DFT results

NaMnInF6 (P42nm) by Boltzmann equation in r2SCAN+U -> off-diagonal share of the phonon thermal conductivity at 300 K in an r2SCAN+U BTE calculation 15.74 %, mean relative phonon linewidth at 300 K (BTE, r2SCAN+U) 3.96 %
MnAl2O4 (No. 91) by Boltzmann equation in r2SCAN+U -> off-diagonal share of the phonon thermal conductivity at 300 K in an r2SCAN+U BTE calculation 4.31 %, mean relative phonon linewidth at 300 K (BTE, r2SCAN+U) 1.11 %
Cu2ScO4 (No. 15) by Boltzmann equation in r2SCAN+U -> off-diagonal share of the phonon thermal conductivity at 300 K in an r2SCAN+U BTE calculation 2.90 %, mean relative phonon linewidth at 300 K (BTE, r2SCAN+U) 1.06 %
Lu3BiMo2O12 (No. 3) by Boltzmann equation in r2SCAN+U -> off-diagonal share of the phonon thermal conductivity at 300 K in an r2SCAN+U BTE calculation 35.81 %, κL,max/κL,min at 300 K from the r²SCAN+U phonon BTE 1.23, lattice thermal conductivity along the least conductive direction at 300 K (BTE, r2SCAN+U) 1.49 W m⁻¹ K⁻¹, mean relative phonon linewidth at 300 K (r2SCAN+U) 3.7 %, mean phonon thermal conductivity κph at 300 K calculated using r2SCAN with a Hubbard U correction 1.71 W m⁻¹ K⁻¹